We ran HSE06 with spin-orbit coupling on WSBr4 [I4] and found that its direct–fundamental bandgap difference ΔE_g in HSE06 with SOC is 0.08 eV and its valley splitting at the valence band maximum (HSE06) is 63 meV.

We ran r²SCAN on RbMgScF6 [F-43m] and found that its magnetization M is 0.00 Bohr magnetons per atom.

When CdTc2O7S [P3m1] is calculated with HSE, the calculated lowest direct bandgap is 3.31 eV.

When Hg3SiS2F6 [P-3m1] is calculated with r²SCAN+rVV10, the volume per atom is 17.0 Å³/atom.

When Ta3W5ReRu [P4mm] (wavelength: 633, thickness: 10) is calculated with GGA-PBE, the C* is 3, the solar absorption efficiency of a flat surface is 37 %, the light transmittance τ_v of a layer of thickness 10 nm under daylight illumination is 19 %, the width of the photon-energy range with indefinite permittivity is 0.00 eV, the reflectance difference between polarizations at 633 nm is 0 points and the ⟨σ_abs⟩/V over the 400–700 nm band for a small sphere in H₂O is 10.1 μm² per μm³.

When ZrTi2S6 [C2/m] is calculated with HSE, the calculated lowest direct bandgap is 1.08 eV.

We ran r²SCAN+rVV10 on Na2ZnSnSe4 [C2] and found that its mass per unit volume is 4.32 g/cm³, its signed distance to the hull of all other phases (positive above) is 30 meV per atom and its cohesive energy is 3.17 eV atom⁻¹.

We ran r²SCAN+rVV10 on ScRhP [Pnma] and found that its width of the photon-energy range with indefinite permittivity is 0.00 eV, its C* is 4, its L* is 73, its a* (CIE 1976 L*a*b*) is 4, its CIELAB b* is -2 and its minimum principal-axis plasma energy ħω_p,min is 2.08 eV.

We ran r²SCAN on smithsonite (ZnCO3) and found that its electron effective mass for density of states calculations is 1.15 m0, its minimum directional electron effective mass is 0.59 m0, its electron effective mass in the heaviest direction is 1.14 m0, its vertical energy gap from the conduction band edge to the next band up is 0.51 eV, its m*_DOS,h is 5.60 m0 and its hole effective mass in the lightest direction is 1.46 m0.

We ran HSE on NaGe2HO [P-3m1] and found that its calculated lowest direct bandgap is 1.24 eV.

When Tl2Ba3I8 [P1] is calculated with r²SCAN+rVV10, the volume per atom is 43.1 Å³/atom.

We ran r²SCAN+rVV10 on RbBaSb [P63/mmc] and found that its E_f is -1.02 eV atom⁻¹.

We ran r²SCAN on LiZrNi2 [Fm-3m] and found that its solar absorption efficiency of a flat surface is 39 %, its −ε′/ε″ (350 nm) is 0.19, its optical reflectivity at a wavelength of 350 nm is 49 %, its light transmittance τ_v of a layer of thickness 10 nm under daylight illumination is 30 %, its reflectance difference between polarizations at 350 nm is 0 points and its plasma frequency anisotropy ω_p,mid/ω_p,max along the principal axes is 1.

We ran r²SCAN on Li2PtH2 [Immm] and found that its charge-current spin polarization P_j (majority spin positive) is 0.0 %.

When BaGa2Se4 [Cccm] is calculated with r²SCAN, the ε_∞ is 5.50.

We ran Boltzmann equation in PET-MAD, on a structure that the potential relaxed and DFT didn't, with Y's mass set to 159 on Y2Mg3P4 [P3m1] (temperature: 300, mass of: Y, mass: 159.0) and found that its orientationally averaged κ_ph at T = 300 K from the BTE with a machine-learned force field and an artificial mass for one element is 3.75 W m⁻¹ K⁻¹, its lattice thermal conductivity along the most conductive direction at 300 K from the Boltzmann transport equation (machine-learned potential, atomic mass of one element changed) is 4.65 W m⁻¹ K⁻¹, its smallest principal value of the MLIP-based BTE lattice thermal conductivity tensor at 300 K with the mass of one element artificially altered is 1.95 W m⁻¹ K⁻¹, its lattice thermal conductivity anisotropy ratio κ_max/κ_min at 300 K (BTE, machine-learned potential, one element's mass changed) is 2.38, its mean lattice thermal conductivity κ_l at 300 K from Boltzmann transport using an ML potential, with all elements monoisotopic and one assigned a different mass is 3.78 W m⁻¹ K⁻¹ and its mean frequency-normalised phonon broadening at 300 K from Boltzmann transport using an ML force field with one element's atomic mass artificially changed is 3.3 %.